Calculated properties

Formula	Case	Method	Remark	Minimum internuclear distance at a collision energy of 1 eV [Å]	Minimum internuclear distance at a collision energy of 3 eV [Å]	Minimum internuclear distance at a collision energy of 10 eV [Å]	Minimum internuclear distance at a collision energy of 30 eV [Å]	Minimum internuclear distance at a collision energy of 100 eV [Å]	Minimum internuclear distance at a collision energy of 300 eV [Å]
isolated system of one neutral helium atom and one neutral zinc atom	collision: head-on, energy: CM frame, electronic state: lowest found	scalar-relativistic LDA	not checked against measurements	1.731	1.364	1.039	0.796	0.553	0.3697